{"compound": "H-decorated regular Ge-Ge bond near the GeO2/Ge(001) interface", "system": "1.1 Å into the Ge from interface 1", "method": "HISS", "remark": "one site in one model; shallow levels aren't counted; the passivant doesn't stay bonded at the defect; the defect moves or rebonds away from this site; includes a wider rearrangement of the stack", "stable defect charge at E_F − E_V = 0, with E_V that of Ge [e]": 1, "q(E_F = E_C), Ge [e]": -1}